Relaxed structures from a DFT study of atomic I adsorbed on Al/Rh-terminated RhAl(110) precovered with 4.9 I per nm²

They can include metastable forms and reference structures, such as a clean host or a free molecule. Learned potentials proposed many of the starting structures, and made any amorphous part.

A slab (Al32I6Rh32), relaxed in rev-vdW-DF2 with the first 32 atoms held:
70
Lattice="10.3569 0 0 -3.4523 9.7646 0 0 0 22.5" pbc="T T F"
Rh 0.863 1.221 6
Al 3.452 1.221 6
Rh 6.042 1.221 6
Al 8.631 1.221 6
Al 0 3.662 6
Rh 2.589 3.662 6
Al 5.178 3.662 6
Rh 7.768 3.662 6
Rh -0.863 6.103 6
Al 1.726 6.103 6
Rh 4.315 6.103 6
Al 6.905 6.103 6
Al -1.726 8.544 6
Rh 0.863 8.544 6
Al 3.452 8.544 6
Rh 6.042 8.544 6
Al 0 0 8.114
Rh 2.589 0 8.114
Al 5.178 0 8.114
Rh 7.768 0 8.114
Rh -0.863 2.441 8.114
Al 1.726 2.441 8.114
Rh 4.315 2.441 8.114
Al 6.905 2.441 8.114
Al -1.726 4.882 8.114
Rh 0.863 4.882 8.114
Al 3.452 4.882 8.114
Rh 6.042 4.882 8.114
Rh -2.589 7.324 8.114
Al 0 7.324 8.114
Rh 2.589 7.324 8.114
Al 5.179 7.324 8.114
Rh 0.866 1.213 10.194
Al 3.46 1.215 10.208
Rh 6.058 1.221 10.19
Al 8.639 1.224 10.244
Al 0.001 3.661 10.227
Rh 2.597 3.662 10.194
Al 5.18 3.655 10.241
Rh 7.767 3.664 10.21
Rh -0.866 6.103 10.21
Al 1.726 6.094 10.244
Rh 4.316 6.097 10.206
Al -1.72 8.545 10.241
Rh 0.868 8.528 10.19
Al 3.464 8.536 10.246
Rh 6.047 8.546 10.206
Al 6.906 6.102 10.26
Rh -0.784 2.424 12.246
Rh 4.353 2.358 12.223
Rh 0.906 4.814 12.246
Rh -0.772 9.757 12.222
Rh 6.08 4.804 12.275
Rh -2.503 7.313 12.275
Rh 2.641 7.255 12.26
Al 1.798 9.714 12.342
Rh 4.397 9.739 12.26
Al 1.749 2.425 12.372
Al 8.609 4.898 12.43
Al 5.209 7.302 12.405
Al 6.928 2.423 12.466
Al 3.467 4.847 12.469
Al 0.025 7.308 12.466
Al -3.414 9.763 12.469
I 3.108 1.465 14.618
I -0.358 3.916 14.639
I 7.309 0.95 14.794
I 5.028 4.971 14.81
I 1.541 7.442 14.793
I 7.348 8.25 14.81

A slab (Al32I6Rh32), relaxed in rev-vdW-DF2 with the first 32 atoms held:
70
Lattice="10.3569 0 0 -3.4523 9.7646 0 0 0 22.5" pbc="T T F"
Rh 0.863 1.221 6
Al 3.452 1.221 6
Rh 6.042 1.221 6
Al 8.631 1.221 6
Al 0 3.662 6
Rh 2.589 3.662 6
Al 5.178 3.662 6
Rh 7.768 3.662 6
Rh -0.863 6.103 6
Al 1.726 6.103 6
Rh 4.315 6.103 6
Al 6.905 6.103 6
Al -1.726 8.544 6
Rh 0.863 8.544 6
Al 3.452 8.544 6
Rh 6.042 8.544 6
Al 0 0 8.114
Rh 2.589 0 8.114
Al 5.178 0 8.114
Rh 7.768 0 8.114
Rh -0.863 2.441 8.114
Al 1.726 2.441 8.114
Rh 4.315 2.441 8.114
Al 6.905 2.441 8.114
Al -1.726 4.882 8.114
Rh 0.863 4.882 8.114
Al 3.452 4.882 8.114
Rh 6.042 4.882 8.114
Rh -2.589 7.324 8.114
Al 0 7.324 8.114
Rh 2.589 7.324 8.114
Al 5.179 7.324 8.114
Rh 0.869 1.204 10.19
Al 3.466 1.211 10.246
Rh 6.048 1.222 10.206
Al 8.639 1.221 10.24
Al 0.009 3.655 10.209
Rh 2.607 3.661 10.19
Al 5.188 3.665 10.244
Rh 7.772 3.654 10.194
Rh -0.854 6.102 10.194
Al 1.729 6.095 10.24
Rh 4.316 6.105 10.21
Al 6.907 6.101 10.228
Al -1.725 8.534 10.244
Rh 0.864 8.537 10.206
Rh 6.04 8.543 10.21
Al 3.455 8.542 10.26
Rh -0.769 2.431 12.223
Rh 0.904 4.797 12.223
Rh 6.123 4.863 12.246
Rh -2.543 7.253 12.246
Al 1.801 2.388 12.343
Rh 4.4 2.413 12.26
Rh 2.63 7.243 12.275
Rh -0.808 9.694 12.26
Rh 4.405 9.753 12.275
Al -1.701 4.864 12.374
Al 5.159 7.337 12.432
Al 1.759 9.741 12.405
Al 6.946 2.438 12.469
Al 3.478 4.862 12.466
Al 0.017 7.286 12.469
Al -3.424 9.747 12.466
I -0.338 3.902 14.619
I 6.552 6.353 14.639
I 1.545 0.114 14.794
I 7.352 0.925 14.81
I 3.861 3.389 14.794
I 1.579 7.409 14.811

A slab (Al32I6Rh32), relaxed in rev-vdW-DF2 with the first 32 atoms held:
70
Lattice="10.3569 0 0 -3.4523 9.7646 0 0 0 22.5" pbc="T T F"
Rh 0.863 1.221 6
Al 3.452 1.221 6
Rh 6.042 1.221 6
Al 8.631 1.221 6
Al 0 3.662 6
Rh 2.589 3.662 6
Al 5.178 3.662 6
Rh 7.768 3.662 6
Rh -0.863 6.103 6
Al 1.726 6.103 6
Rh 4.315 6.103 6
Al 6.905 6.103 6
Al -1.726 8.544 6
Rh 0.863 8.544 6
Al 3.452 8.544 6
Rh 6.042 8.544 6
Al 0 0 8.114
Rh 2.589 0 8.114
Al 5.178 0 8.114
Rh 7.768 0 8.114
Rh -0.863 2.441 8.114
Al 1.726 2.441 8.114
Rh 4.315 2.441 8.114
Al 6.905 2.441 8.114
Al -1.726 4.882 8.114
Rh 0.863 4.882 8.114
Al 3.452 4.882 8.114
Rh 6.042 4.882 8.114
Rh -2.589 7.324 8.114
Al 0 7.324 8.114
Rh 2.589 7.324 8.114
Al 5.179 7.324 8.114
Rh 0.861 1.23 10.201
Rh 6.039 1.23 10.201
Al 0.009 3.668 10.247
Rh 2.592 3.661 10.211
Al 5.187 3.668 10.247
Rh 7.771 3.661 10.211
Rh -0.869 6.104 10.197
Al 1.721 6.107 10.223
Rh 4.309 6.104 10.197
Al 6.899 6.107 10.223
Al -1.741 8.544 10.229
Al 3.438 8.544 10.229
Rh 0.848 8.55 10.191
Rh 6.026 8.55 10.191
Al 3.444 1.23 10.255
Al 8.622 1.229 10.255
Rh 0.832 4.969 12.247
Rh 6.011 4.969 12.248
Rh 2.503 7.35 12.226
Rh 7.681 7.351 12.226
Rh 2.484 0.026 12.252
Rh 7.662 0.024 12.253
Rh 4.277 2.506 12.275
Rh 9.454 2.505 12.275
Al 5.112 0.022 12.385
Al 10.291 0.023 12.385
Al -1.703 4.887 12.407
Al 3.475 4.887 12.406
Al -0.063 7.359 12.429
Al 5.116 7.359 12.43
Al 1.722 2.458 12.489
Al 6.9 2.457 12.49
I 2.158 5.819 14.626
I 7.345 5.833 14.627
I 0.15 2.389 14.818
I 5.33 2.411 14.819
I -0.415 8.901 14.786
I 4.737 8.893 14.789

A slab (Al32I6Rh32), relaxed in rev-vdW-DF2 with the first 32 atoms held:
70
Lattice="10.3569 0 0 -3.4523 9.7646 0 0 0 22.5" pbc="T T F"
Rh 0.863 1.221 6
Al 3.452 1.221 6
Rh 6.042 1.221 6
Al 8.631 1.221 6
Al 0 3.662 6
Rh 2.589 3.662 6
Al 5.178 3.662 6
Rh 7.768 3.662 6
Rh -0.863 6.103 6
Al 1.726 6.103 6
Rh 4.315 6.103 6
Al 6.905 6.103 6
Al -1.726 8.544 6
Rh 0.863 8.544 6
Al 3.452 8.544 6
Rh 6.042 8.544 6
Al 0 0 8.114
Rh 2.589 0 8.114
Al 5.178 0 8.114
Rh 7.768 0 8.114
Rh -0.863 2.441 8.114
Al 1.726 2.441 8.114
Rh 4.315 2.441 8.114
Al 6.905 2.441 8.114
Al -1.726 4.882 8.114
Rh 0.863 4.882 8.114
Al 3.452 4.882 8.114
Rh 6.042 4.882 8.114
Rh -2.589 7.324 8.114
Al 0 7.324 8.114
Rh 2.589 7.324 8.114
Al 5.179 7.324 8.114
Rh 0.878 1.215 10.191
Al 3.467 1.22 10.228
Rh 6.057 1.214 10.191
Al 8.646 1.22 10.229
Al 0.005 3.658 10.222
Rh 2.595 3.66 10.196
Al 5.183 3.658 10.222
Rh 7.773 3.66 10.196
Rh -0.866 6.104 10.211
Al 1.717 6.096 10.247
Rh 4.312 6.104 10.211
Al 6.895 6.096 10.247
Rh 0.865 8.535 10.2
Rh 6.044 8.535 10.2
Al -1.718 8.535 10.254
Al 3.461 8.535 10.254
Rh -0.777 2.415 12.225
Rh 4.401 2.415 12.225
Rh 0.893 4.796 12.247
Rh 6.071 4.796 12.247
Rh -2.551 7.259 12.274
Rh 2.628 7.26 12.274
Rh -0.757 9.739 12.251
Rh 4.421 9.74 12.251
Al 1.788 2.405 12.428
Al 6.967 2.405 12.428
Al 3.429 4.878 12.406
Al 8.607 4.878 12.405
Al -3.386 9.744 12.385
Al 1.792 9.743 12.385
Al 0.004 7.307 12.49
Al 5.182 7.308 12.49
I -0.44 3.937 14.626
I 4.737 3.933 14.626
I 2.148 0.864 14.787
I 7.334 0.865 14.788
I 1.577 7.36 14.819
I 6.755 7.355 14.818

A slab (Al32I6Rh32), relaxed in rev-vdW-DF2 with the first 32 atoms held:
70
Lattice="10.3569 0 0 -3.4523 9.7646 0 0 0 22.5" pbc="T T F"
Rh 0.863 1.221 6
Al 3.452 1.221 6
Rh 6.042 1.221 6
Al 8.631 1.221 6
Al 0 3.662 6
Rh 2.589 3.662 6
Al 5.178 3.662 6
Rh 7.768 3.662 6
Rh -0.863 6.103 6
Al 1.726 6.103 6
Rh 4.315 6.103 6
Al 6.905 6.103 6
Al -1.726 8.544 6
Rh 0.863 8.544 6
Al 3.452 8.544 6
Rh 6.042 8.544 6
Al 0 0 8.114
Rh 2.589 0 8.114
Al 5.178 0 8.114
Rh 7.768 0 8.114
Rh -0.863 2.441 8.114
Al 1.726 2.441 8.114
Rh 4.315 2.441 8.114
Al 6.905 2.441 8.114
Al -1.726 4.882 8.114
Rh 0.863 4.882 8.114
Al 3.452 4.882 8.114
Rh 6.042 4.882 8.114
Rh -2.589 7.324 8.114
Al 0 7.324 8.114
Rh 2.589 7.324 8.114
Al 5.179 7.324 8.114
Rh 0.866 1.221 10.21
Rh 6.041 1.227 10.206
Al 8.631 1.23 10.243
Al -0.001 3.663 10.227
Rh 2.59 3.659 10.21
Al 5.177 3.668 10.241
Rh 7.759 3.662 10.194
Rh -0.866 6.111 10.194
Al 1.718 6.099 10.244
Rh 4.298 6.102 10.19
Al 6.896 6.109 10.208
Al -1.733 8.543 10.24
Rh 0.858 8.542 10.206
Al 3.44 8.553 10.246
Rh 6.037 8.56 10.19
Al 3.451 1.221 10.26
Rh 9.45 2.51 12.246
Rh 0.783 4.9 12.245
Rh 6.003 4.966 12.223
Rh 7.677 7.332 12.222
Rh 2.502 0.01 12.275
Rh 7.715 0.069 12.259
Rh 4.276 2.519 12.275
Rh 2.507 7.349 12.26
Al 5.106 7.375 12.342
Al 5.148 0.022 12.405
Al 1.747 2.426 12.43
Al 8.608 4.898 12.372
Al 10.331 0.016 12.465
Al 6.89 2.477 12.469
Al 3.429 4.901 12.467
Al -0.038 7.325 12.469
I 0.356 3.405 14.639
I 7.247 5.856 14.618
I 5.328 2.348 14.81
I 3.044 6.373 14.794
I -0.447 8.836 14.81
I 5.363 9.642 14.793
